Simulation summary

| formula | case | functional | remark | initial-state ΔBE(In 1s) vs. the In mean in the defect-free film [eV] | In 1s BE shift (initial state only, same atom, defective minus pristine) [eV] |
|---|---|---|---|---|---|
| a-InGaZnO<sub>4</sub> (low density, 4.75 g/cc) | In atom (bonded to 5 O; 3.56 Å from the defect) at an O vacancy (charge 0; the missing O was bonded to 2 In and 1 Zn; nearest metals In at 1.8 Å, Zn at 2.2 Å, In at 2.5 Å, Ga at 3.3 Å and In at 3.6 Å) | r2SCAN | not checked against measurements; a learned potential made the glass; includes a lasting rearrangement of the glass; with the core hole its sign may differ | 0.33 | 0.18 |